[PBEsol+D3(BJ)] CsSrGaCl6 in P312, no. 149: energy of formation = -1.91 eV/atom